Computed values

| formula | space group | functional | remark | result | experiment |
|---|---|---|---|---|---|
| Y4GeO8 | C2/m | DFT (r2SCAN) | - | mass density 5.075 g cm⁻³; average nearest-neighbour interatomic distance 2.063 Å; cell length a 13.67 Å; b-axis length 3.376 Å; c-axis lattice parameter 9.900 Å; ∠(a, c) of the conventional cell 127.2 deg | Y4GeO8 (phase not stated): density 5.1 g/cm³ |
| Sb3GaP4 | P3m1, no. 156 | DFT (r2SCAN) | - | mass density 3.733 g cm⁻³; average nearest-neighbour interatomic distance 2.509 Å; cell length a 3.769 Å; c-axis lattice parameter 20.20 Å; average Sb-site bond length (4 nearest neighbors) 2.885 Å | - |
| V10NiPt | P-1 | DFT (r2SCAN) | - | mass density 8.061 g cm⁻³; average nearest-neighbour interatomic distance 2.541 Å; cell length a 4.906 Å; b-axis length 6.054 Å; c-axis lattice parameter 6.405 Å; average distance from Pt to its 14 nearest neighbors 2.763 Å | - |
| Zn2CdMgS4 | Amm2, no. 38 | DFT (r2SCAN) | - | mass density 3.783 g cm⁻³; average nearest-neighbour interatomic distance 2.383 Å; cell length a 3.928 Å; b-axis length 7.852 Å; c-axis lattice parameter 11.26 Å; average S-site bond length (4 nearest neighbors) 2.418 Å | - |
| Ca2GeSi | Amm2 | DFT (r2SCAN) | - | mass density 3.110 g cm⁻³; average nearest-neighbour interatomic distance 2.803 Å; cell length a 3.957 Å; b-axis length 4.549 Å; c-axis lattice parameter 10.73 Å; average Ge-site bond length (2 nearest neighbors) 2.512 Å | - |
| In2PdLaSi | Imm2, no. 44 | DFT (r2SCAN) | - | mass density 7.524 g cm⁻³; average nearest-neighbour interatomic distance 2.739 Å; cell length a 4.310 Å; b-axis length 4.441 Å; c-axis lattice parameter 11.60 Å; mean first-shell distance ⟨R⟩ for the In site 2.744 Å | - |
| InSiP | R3m | DFT (r2SCAN) | - | mass density 4.061 g cm⁻³; average nearest-neighbour interatomic distance 2.422 Å; cell length a 4.038 Å; c-axis lattice parameter 30.21 Å; average In-site bond length (4 nearest neighbors) 2.537 Å | - |
| Zn3Pd6Mo2Cr | Cmmm, no. 65 | DFT (r2SCAN) | not the ground state | mass density 10.30 g cm⁻³; average nearest-neighbour interatomic distance 2.626 Å; cell length a 3.939 Å; b-axis length 11.95 Å; c-axis lattice parameter 7.390 Å; average Pd-site bond length (12 nearest neighbors) 2.741 Å | - |
| InVO2 | R-3m, no. 166 | DFT (r2SCAN) | doubtful: the cells may be in different spin or electronic states, so their differences needn't come from the stated change | mass density 6.330 g cm⁻³; cell length a 2.990 Å; c-axis lattice parameter 20.10 Å | - |
| LiSr2NS | P4/mmm | DFT (r2SCAN) | - | mass density 3.651 g cm⁻³; average nearest-neighbour interatomic distance 2.462 Å; cell length a 5.128 Å; c-axis lattice parameter 3.948 Å; average S-site bond length (12 nearest neighbors) 3.366 Å | - |
| Sr3PN | Cm, no. 8 | hybrid DFT (HSE06) | - | mass density 3.706 g cm⁻³; average nearest-neighbour interatomic distance 2.675 Å; cell length a 16.66 Å; b-axis length 4.330 Å; c-axis lattice parameter 11.48 Å; ∠(a, c) of the conventional cell 90.98 deg | - |
| GaAl2Cr6C3 | C2/m, no. 12 | DFT-PBEsol | - | mass density 5.963 g cm⁻³; average nearest-neighbour interatomic distance 2.123 Å; cell length a 4.872 Å; b-axis length 8.440 Å; c-axis lattice parameter 6.590 Å; ∠(a, c) of the conventional cell 104.2 deg | - |